DFT results

Formula; Space group; Case; Functional; Remark; Result; experiment
HfZrB₂; P4/mmm; -; DFT-PBE; -; lowest zone-centre optic mode frequency (negative when imaginary) 140.9 cm⁻¹; -
TaNb5C6; P-6; -; MACE-MPA-0 (machine-learned potential); -; lowest zone-centre optic mode frequency (negative when imaginary) 97.64 cm⁻¹; -
In₃Al₃N₅P; P3m1; -; PET-OMat-S (machine-learned potential); -; lowest zone-centre optic mode frequency (negative when imaginary) 47.32 cm⁻¹; -
Ba4Ta2O9; P63/m; +2.4% biaxial strain in the (0001) plane; PET-OMAD-S (machine-learned potential); -; lowest zone-centre optic mode frequency (negative when imaginary) 36.57 cm⁻¹; -
PVO₄; Cmmm; -; SevenNet-0 (machine-learned potential); not the ground state; lowest zone-centre optic mode frequency (negative when imaginary) 112.4 cm⁻¹; -
Fe₃Co₂Ni; P4/mmm; -; DFT-PBE; -; lowest zone-centre optic mode frequency (negative when imaginary) 130.7 cm⁻¹; -
BAs; P63/mmc; -1.5% biaxial strain in the (0001) plane; DFT (LDA); -; lowest zone-centre optic mode frequency (negative when imaginary) 22.64 cm⁻¹; -
gallium; Cmce; at 4 GPa; DFT-PBE; -; lowest zone-centre optic mode frequency (negative when imaginary) 76.40 cm⁻¹; -
tetragonal silicon disulfide; I-42d; -; DFT-PBEsol; -; lowest zone-centre optic mode frequency (negative when imaginary) 114.5 cm⁻¹; -
B1 sodium chloride; -; +3% uniaxial strain along [111]; PBE+D3; -; "lowest zone-centre optic mode frequency (negative when imaginary) 142.8 cm⁻¹; one-third of the trace of the high-frequency dielectric tensor 2.491; zero-frequency electronic refractive index (directional average) 1.578; optical anisotropy Δn (ne − no) 0.003"; "unstrained NaCl (NaCl structure, Fm-3m): electronic permittivity 2.25 (square of refractive index); unstrained NaCl (rocksalt, Fm-3m): refractive index 1.544 (white light)"
Ag₄AlVO₆; F222; -; SevenNet-l3i5 (machine-learned potential); -; lowest zone-centre optic mode frequency (negative when imaginary) 29.90 cm⁻¹; -
wurtzite GaP; P63mc; -; DFT-r2SCAN; -; lowest zone-centre optic mode frequency (negative when imaginary) 80.29 cm⁻¹; -
YSc₂N₃; P-3m1; -0.8% biaxial strain in the (0001) plane; DFT-PBE; -; lowest zone-centre optic mode frequency (negative when imaginary) 145.9 cm⁻¹; -
TlAlH₄; C2/c; -; DFT-PBE; -; lowest zone-centre optic mode frequency (negative when imaginary) 13.25 cm⁻¹; -
yttrium platinum bismuthide; F-43m; +1.6% uniaxial strain along [001], other dimensions held; MACE-MPA-0+D3(BJ) (machine-learned potential); -; lowest zone-centre optic mode frequency (negative when imaginary) 117.1 cm⁻¹; -
SnPb₂Si₃Ge₆; P31m; -1.6% biaxial strain in the (0001) plane; DFT-r2SCAN; -; lowest zone-centre optic mode frequency (negative when imaginary) 43.37 cm⁻¹; -